Computed values

crystal & space group & functional & calculated smallest direct gap [eV] \\
\hline
Ag2 Si1 Te3 & No. 9 & HSE06 & 1.054 \\